First-principles data

Calculations on the reaction Ni(CH2CHCH2)(Cp)* → Ni(cyclo[CCHCHCHCH])(CH2CHCH2)* + H* on Al/Ni-terminated NiAl(110) precovered with 10.7 H per nm² (surface cell area 0.94 nm²) with r2SCAN+rVV10//rev-vdW-DF2 (remark: the same calculation in rev-vdW-DF2 missed its lab check on clean surfaces' barriers) yield an energy barrier for the surface reaction from the adsorbed initial state of 1.14 eV, an energy of the activated complex relative to the reactant in the gas phase of 0.53 eV and a ΔE_TS relative to the clean surface (gas-phase reference for both) of 0.51 eV.

With RPBE//rev-vdW-DF2, we obtain for the Al(acac)(CH3)2* → Al(acac)(CH3)* + CH3* step on molybdenum (321) (acac: acetylacetonate) an energy barrier for the surface reaction from the adsorbed initial state of 0.09 eV and an energy of the activated complex relative to the reactant in the gas phase of -1.36 eV.

Calculations on the reaction Rh(C2H4)2(Cp)* → Rh(C2H4)(Cp)* + C2H4* on Rh(211) precovered with 7.9 NH per nm² (surface cell area 1.78 nm²) with optB88-vdW//rev-vdW-DF2 (remark: the same calculation in rev-vdW-DF2 missed its lab check on clean surfaces' barriers; the layer rearranges into a higher form than its reference, and a lower one may exist) yield an energy barrier for the surface reaction from the adsorbed initial state of 1.04 eV.

With rev-vdW-DF2, we obtain for the reaction (CH3)2NNH2* → N(CH3)2* + NH2* on Ru(0001) precovered with 1.3 dmbd per nm² (1.59 nm² cell, dmbd: 2,3-dimethylbutadiene) (remark: this method missed its lab check on clean surfaces' barriers) an energy barrier for the surface reaction from the adsorbed initial state of 0.32 eV.